ScTa2Pt9 in P4/mmm, tetragonal by r²SCAN => optical reflectivity R at 450 nm 59 %, optical reflectivity R at 550 nm 57 %, optical reflectivity R at 633 nm 55 %, optical reflectivity R at 650 nm 54 %
ThRuGa2 in P21/m, monoclinic by r²SCAN => optical reflectivity R at 450 nm 52 %, optical reflectivity R at 550 nm 53 %, optical reflectivity R at 633 nm 53 %, optical reflectivity R at 650 nm 53 %
YMg2Al in F-43m by r²SCAN => optical reflectivity R at 450 nm 65 %, optical reflectivity R at 550 nm 58 %, optical reflectivity R at 633 nm 57 %, optical reflectivity R at 650 nm 56 %
InMo3Se3 in P63/m by r2SCAN+rVV10 => optical reflectivity R at 450 nm 47 %, optical reflectivity R at 550 nm 50 %, optical reflectivity R at 633 nm 47 %, optical reflectivity R at 650 nm 46 %
CaY2Zn6 in P6/mmm, hexagonal by r²SCAN => optical reflectivity R at 450 nm 39 %, optical reflectivity R at 550 nm 62 %, optical reflectivity R at 633 nm 68 %, optical reflectivity R at 650 nm 70 %
YPt4ZnAl2 in R-3m, rhombohedral by r²SCAN => optical reflectivity R at 450 nm 57 %, optical reflectivity R at 550 nm 67 %, optical reflectivity R at 633 nm 69 %, optical reflectivity R at 650 nm 69 %
Pd4Zn3In in R-3m, rhombohedral by r²SCAN => optical reflectivity R at 450 nm 46 %, optical reflectivity R at 550 nm 52 %, optical reflectivity R at 633 nm 69 %, optical reflectivity R at 650 nm 72 %
Sc6AuC4 in Cmcm, orthorhombic by r²SCAN => optical reflectivity R at 450 nm 43 %, optical reflectivity R at 550 nm 45 %, optical reflectivity R at 633 nm 46 %, optical reflectivity R at 650 nm 47 %